DFT-HSE06 gives Te<sub>2</sub>Zr (P6<sub>3</sub>mc) a calculated band-gap energy (incl. SOC) of 0.00 eV. DFT-r2SCAN predicts that CaGa<sub>2</sub>Pd<sub>4</sub> (P4<sub>2</sub>/mnm) has a spectral width of the hyperbolic regime of 0.00 eV and an average interband ε₂ between 800 and 2500 nm of 34. DFT-r2SCAN predicts that Ga<sub>4</sub>Pt<sub>3</sub>RhSr<sub>2</sub> (P-4m2) has an Im ε<sub>inter</sub> at ħω = 0.5 eV of 74, an Im ε<sub>inter</sub> at ħω = 0.75 eV of 69, an Im ε<sub>inter</sub> at ħω = 1 eV of 41, an Im ε<sub>inter</sub> at ħω = 1.25 eV of 30, an Im ε<sub>inter</sub> at ħω = 1.5 eV of 24 and an Im ε<sub>inter</sub> at ħω = 2 eV of 17. DFT-r2SCAN predicts that Ti4Mo2Al3 (C2/m) has an average Bader volume per Ti atom of 12.2 Å^3, an average Bader volume per Mo atom of 23.4 Å^3 and an average Bader volume per Al atom of 16.0 Å^3. DFT-r2SCAN predicts that CaMg2Ni9 (R-3m) has an average Bader volume per Ca atom of 11.8 Å^3, an average Bader volume per Mg atom of 5.8 Å^3 and an average Bader volume per Ni atom of 14.8 Å^3. DFT-r2SCAN gives AlMn (Pnma) a mean atoms-in-molecules (AIM) charge on Mn of -0.49 e and a mean atoms-in-molecules (AIM) charge on Al of 0.49 e. DFT-r2SCAN gives O<sub>6</sub>PmRa<sub>2</sub>Sb (Fm-3m) an electron band mass of 0.35 m0. DFT-r2SCAN gives InIrTi<sub>2</sub> (P4/mmm) a titanium 3d density of states at the Fermi energy per eV per titanium atom of 1.26, an iridium 5d density of states at the Fermi energy per eV per iridium atom of 0.19, an indium 5s density of states at the Fermi energy per eV per indium atom of 0.027 and an indium 5p density of states at the Fermi energy per eV per indium atom of 0.17.